DFT results

When the (101) face of CaZnO2 [Pnma, #62] is calculated with DFT (r2SCAN), the ionization energy is 4.6 eV.

We ran DFT (r2SCAN) on the (10-10) face of Ba2Pd3Ag14 [R-3m, #166] and found that its surface energy is 0.9 J/m2.

We ran DFT (r2SCAN) on the (111) face of LiNiBi [F-43m, #216] (remark: on the Li side of (111), nearest to Ni) and found that its barrier to splitting gaseous H2 in r2SCAN is 0.08 eV.

We ran DFT (r2SCAN) on Ba6ZnAl9 [P3m1, #156] and found that its density is 4.01 g/cm³, its energy above competing phases is 3 meV/atom, its cohesive energy is 3.17 eV/atom and its states at Fermi level is 0.23 per eV per atom.

When CaY4Bi4Te [I4/mmm, #139] is calculated with DFT (r2SCAN), the calculated band gap is 0.0 eV.

We ran DFT (r2SCAN) on ordered BeSn0.5Si0.5P2 [I-4, #82] and found that its energy of formation is -0.4 eV/atom.

We ran DFT (r2SCAN) on A15 Ta3Si [Pm-3n] and found that its volume is 17 Å³/atom.

We ran r2SCAN+rVV10 on the (331) surface of HgBe3Te4 [P-43m] (remark: may be polar) and found that its surface energy is 0.6 J/m2.